When monoclinic AlZr2Se6 (aluminum zirconium selenide) (space group P21/m, no. 11) is calculated with r2SCAN+rVV10, the mean atomic volume is 26.8 Å^3/atom. When rhombohedral PtSi3 (platinum silicide) (space group R-3m, no. 166) is calculated with r2SCAN meta-GGA, the mean atomic volume is 17.6 Å^3/atom. When monoclinic YCu5O4 (yttrium copper oxide) (space group C2/c, no. 15) is calculated with r2SCAN+rVV10, the total magnetic moment per atom is 0.00 μ_B/atom. We ran r2SCAN meta-GGA on RaAt2 (space group Fm-3m) and found that its mean atomic volume is 55.3 Å^3/atom. When trigonal CaGa2WTe6 (calcium gallium tungsten telluride) (space group P-31m, no. 162) is calculated with r2SCAN meta-GGA, the mass per unit volume is 5.91 g/cc, the E_hull (compound itself excluded from the hull) is 255 meV per atom, the atomization energy per atom is 3.31 eV atom⁻¹ and the DOS at E_F is 0.50 per eV per atom. We ran r2SCAN meta-GGA on triclinic Ca3HfO5 (calcium hafnium oxide) (space group P-1, no. 2) (non-spin-polarized) and found that its E_f is -3.37 eV atom⁻¹. When Ca4Nd4Cu3Al2O16 (space group Cmcm) is calculated with r2SCAN meta-GGA (remark: 4f moments left out), the total magnetic moment per atom is 0.00 μ_B/atom. We ran r2SCAN meta-GGA on tetragonal Sr5O3 (strontium oxide) (space group P4/nmm, no. 129) and found that its mean atomic volume is 28.2 Å^3/atom. We ran r2SCAN+U on orthorhombic copper metasilicate (space group Pnma, no. 62) and found that its G is 69 GPa and its Young's modulus is 181 GPa. We ran r2SCAN meta-GGA on tetragonal Be3SiB2 (space group I-42d, no. 122) and found that its mean atomic volume is 8.6 Å^3/atom. When orthorhombic MnC6S (space group Amm2, no. 38) is calculated with r2SCAN+rVV10, the E_f is -0.15 eV atom⁻¹. When monoclinic K3TiMn2As3S (space group Cm, no. 8) is calculated with HSE06 hybrid DFT, the average altermagnetic spin splitting (HSE06) is 0.359 eV. We ran r2SCAN meta-GGA on a (112) slab of tetragonal CeHSe (space group I41md, no. 109) and found that its surface energy per unit area is 0.82 J m⁻². When orthorhombic aluminum sulfide (space group Pnma, no. 62) is calculated with r2SCAN meta-GGA, the mass per unit volume is 2.41 g/cc, the E_hull (compound itself excluded from the hull) is -77 meV per atom and the atomization energy per atom is 4.46 eV atom⁻¹. Experimentally, Al2S3 (P61) has a cohesive energy of 4.59 eV per atom (heats of formation). Experimentally, Al2S3 (wurtzite) has a density of 2550 kg/m³. We ran r2SCAN meta-GGA on cubic CaVO2 (calcium vanadium oxide) (space group Fd-3m, no. 227) and found that its mean atomic volume is 11.5 Å^3/atom. We ran r2SCAN+rVV10 on monoclinic BiCd3Br3 (bismuth cadmium bromide) (space group Pm, no. 6) and found that its E_f is -0.57 eV atom⁻¹. When monoclinic YCu2O4 (yttrium copper oxide) (space group C2/c, no. 15) (transition: Néel) is calculated with HSE06 fit to orders, Monte Carlo (remark: from a doubtful fit), the Néel temperature from HSE06 energy mapping is 11 K. When tetragonal Co3Si5 (cobalt silicide) (space group I4/m, no. 87) is calculated with r2SCAN meta-GGA, the bulk modulus B_0 is 211 GPa. When orthorhombic MnTiIrO6 (manganese titanium iridium oxide) (space group Cmm2, no. 35) is calculated with r2SCAN+U (remark: the magnetic order is undecided), the total magnetic moment per atom is 0.17 μ_B/atom. When a (111) slab of orthorhombic intermetallic Nb2V10Au3Hg (space group Pmmm, no. 47) is calculated with DFT (PBEsol), the surface energy per unit area is 2.49 J m⁻². We ran r2SCANh on monoclinic W2O5Br2 (space group C2/m, no. 12) and found that its calculated direct gap E_g^dir is 2.43 eV, its calculated band gap including spin-orbit coupling is 2.18 eV, its mass per unit volume is 5.89 g/cc and its E_hull (compound itself excluded from the hull) is 9 meV per atom. When orthorhombic intermetallic V4MnNi10 (space group Immm, no. 71) is calculated with r2SCAN meta-GGA, the mean atomic volume is 11.1 Å^3/atom. We ran r2SCAN meta-GGA on trigonal lanthanum monofluoride (space group P-3, no. 147) (remark: the magnetic order is undecided) and found that its total magnetic moment per atom is 0.00 μ_B/atom. We ran r2SCANh on monoclinic LiAgMgSiS4 (space group Pc, no. 7) and found that its E_f is -1.09 eV atom⁻¹.